Hf4ZnAlN2 [P-6m2] by r²SCAN → DOS within ~0.2 eV of E<sub>F</sub> 0.286 states/eV per atom
delta-AuSn [P63/mmc] by AM05 → DOS within ~0.2 eV of E<sub>F</sub> 0.327 states/eV per atom, average v<sub>F</sub> 11.45 10⁵ m/s
Ag-Y-Zn compound AgYZn<sub>4</sub> [P6/mmm] by HISS → DOS within ~0.2 eV of E<sub>F</sub> 0.304 states/eV per atom
CaPtPb<sub>2</sub>O<sub>6</sub> (calcium platinum lead oxide) [Cmmm], +3% axial strain in the [100] direction by r²SCAN (remark: doubtful: the average over energy may be far from the value at the Fermi level itself, and can even change the other way) → DOS within ~0.2 eV of E<sub>F</sub> 0.171 states/eV per atom
Ba-Au compound Ba<sub>2</sub>Au [P-3m1], +1.5% [11-20]/[0001] shear strain by vdW-DF2 → DOS within ~0.2 eV of E<sub>F</sub> 0.893 states/eV per atom, average v<sub>F</sub> 4.050 10⁵ m/s, strain energy 0.184 meV per atom, shear stress 0.072 GPa
Mg-Sc-Ta compound MgScTa [I4mm], in the unit cell of MgScZr by HSE06 → DOS within ~0.2 eV of E<sub>F</sub> 0.674 states/eV per atom, average v<sub>F</sub> 3.701 10⁵ m/s
H-phase AlTi<sub>2</sub>N by HISS → DOS within ~0.2 eV of E<sub>F</sub> 0.355 states/eV per atom
Ni4N [Pm-3m], -1.2% biaxial strain in the (001) plane by optB88-vdW+SOC → DOS within ~0.2 eV of E<sub>F</sub> 1.563 states/eV per atom, maximum spin magnetic moment on a single atom 0.596 Bohr magnetons, largest orbital moment magnitude on any atom 0.087 Bohr magnetons
β-MoGe<sub>2</sub> by LDA → DOS within ~0.2 eV of E<sub>F</sub> 0.235 states/eV per atom, average v<sub>F</sub> 3.990 10⁵ m/s
Sc-Zr-Zn compound ScZr<sub>2</sub>Zn<sub>6</sub> [P6/mmm] by HSE06 → DOS within ~0.2 eV of E<sub>F</sub> 0.471 states/eV per atom
CsCl-type CdLa by HSE06 → DOS within ~0.2 eV of E<sub>F</sub> 1.130 states/eV per atom, average v<sub>F</sub> 3.180 10⁵ m/s
Ni-Sn compound Ni<sub>2</sub>Sn<sub>3</sub> [P-3m1], in the unit cell of Ni<sub>2</sub>In<sub>3</sub> by PBEsol → DOS within ~0.2 eV of E<sub>F</sub> 0.490 states/eV per atom, direction-averaged ω<sub>p</sub> 5.627 eV, ab-plane unscreened plasma frequency 5.421 eV, intraband plasma energy for polarisation parallel to the c axis 6.018 eV, directionally averaged resistivity–mean free path product 10.86 10⁻¹⁶ Ω m², resistivity–mean free path product in the basal plane 11.85 10⁻¹⁶ Ω m²
Zr<sub>2</sub>TiNiSi<sub>4</sub> (zirconium titanium nickel silicide) [Pm] by HSE06 → DOS within ~0.2 eV of E<sub>F</sub> 0.372 states/eV per atom
Ti<sub>6</sub>GaO (titanium gallium oxide) [R-3] by HSE06 → DOS within ~0.2 eV of E<sub>F</sub> 0.473 states/eV per atom
Ge8SiC [Imm2], -3.6% biaxial strain in the (001) plane, other dimensions held by PBEsol → DOS within ~0.2 eV of E<sub>F</sub> 0.110 states/eV per atom, strain energy 33.75 meV per atom, average of the two in-plane principal stresses (tension taken as positive) -8.111 GPa
Ca<sub>2</sub>Au<sub>3</sub>Si (calcium gold silicide) [R-3m] by HISS → DOS within ~0.2 eV of E<sub>F</sub> 0.316 states/eV per atom
FePd [I41/amd], -0.5% biaxial strain in the (001) plane by LAK → DOS within ~0.2 eV of E<sub>F</sub> 0.841 states/eV per atom, average v<sub>F</sub> 3.166 10⁵ m/s, spin polarization near E<sub>F</sub> -73.63 %, maximum spin magnetic moment on a single atom 3.296 Bohr magnetons; vs experiment: unstrained FePd (CuAuI type, P4/mmm): ordered moment 2.85 μB (for Fe)
NiCuAs (nickel copper arsenide) [F-43m] by HSE06 → DOS within ~0.2 eV of E<sub>F</sub> 0.398 states/eV per atom, average v<sub>F</sub> 9.414 10⁵ m/s
Ti3MoAl2C2 [P3m1] by OFR2 → DOS within ~0.2 eV of E<sub>F</sub> 0.351 states/eV per atom
KMnTe2 [I-4m2] by LDA → DOS within ~0.2 eV of E<sub>F</sub> 0.430 states/eV per atom, average v<sub>F</sub> 3.760 10⁵ m/s, spin polarization near E<sub>F</sub> 81.96 %, maximum spin magnetic moment on a single atom 3.703 Bohr magnetons
Hf2V3Co [R-3m], -1% uniaxial strain along [11-20] by AM05 → DOS within ~0.2 eV of E<sub>F</sub> 0.837 states/eV per atom
La2InGa3Al4 [Amm2], -1.6% uniaxial strain along [001] by HSE06 → DOS within ~0.2 eV of E<sub>F</sub> 0.447 states/eV per atom, strain energy 1.343 meV per atom, σ (uniaxial, tension positive) -1.190 GPa
Y-Pd-Ni-Al compound Y<sub>2</sub>PdNiAl<sub>4</sub> [Amm2], in the unit cell of Y<sub>2</sub>PdAuAl<sub>4</sub> by LAK → DOS within ~0.2 eV of E<sub>F</sub> 0.453 states/eV per atom
Ta4AuIn3 [P4/mmm] by LDA → DOS within ~0.2 eV of E<sub>F</sub> 0.555 states/eV per atom
ErIrSi<sub>3</sub> (erbium iridium silicide) [I4mm] by HSE12s → DOS within ~0.2 eV of E<sub>F</sub> 0.891 states/eV per atom, spin polarization near E<sub>F</sub> -74.88 %, maximum spin magnetic moment on a single atom 2.429 Bohr magnetons
Mg-Pd-Cu-Ga compound MgPdCuGa [F-43m] by BLYP → DOS within ~0.2 eV of E<sub>F</sub> 0.313 states/eV per atom, average v<sub>F</sub> 10.79 10⁵ m/s
Mg-Pt-Ni-Zn compound MgPtNiZn [I-4m2] by v2-sregTM → DOS within ~0.2 eV of E<sub>F</sub> 0.290 states/eV per atom, average v<sub>F</sub> 8.116 10⁵ m/s
Zr2NbC2 [C2/c] by PBEsol → DOS within ~0.2 eV of E<sub>F</sub> 0.445 states/eV per atom
Al<sub>2</sub>PdIr<sub>2</sub>FeTi<sub>2</sub> [P-4m2], +2% (001) biaxial strain, out-of-plane dimension fixed by AM05 → DOS within ~0.2 eV of E<sub>F</sub> 0.540 states/eV per atom, spin polarization near E<sub>F</sub> 38.44 %, maximum spin magnetic moment on a single atom 0.877 Bohr magnetons
InVO<sub>2</sub> (indium vanadium oxide) [R-3m] by optB88-vdW+U → DOS within ~0.2 eV of E<sub>F</sub> 0.095 states/eV per atom, spin polarization near E<sub>F</sub> -1.57 %, maximum spin magnetic moment on a single atom 1.882 Bohr magnetons
TaRu<sub>3</sub>Si<sub>2</sub> (tantalum ruthenium silicide) [P4/mmm] by r²SCAN → DOS within ~0.2 eV of E<sub>F</sub> 0.526 states/eV per atom, direction-averaged ω<sub>p</sub> 5.735 eV, ab-plane unscreened plasma frequency 6.703 eV, intraband plasma energy for polarisation parallel to the c axis 2.968 eV, directionally averaged resistivity–mean free path product 9.290 10⁻¹⁶ Ω m², resistivity–mean free path product in the basal plane 6.773 10⁻¹⁶ Ω m²
In4N3Sb [R3m] by PBEsol → DOS within ~0.2 eV of E<sub>F</sub> 0.200 states/eV per atom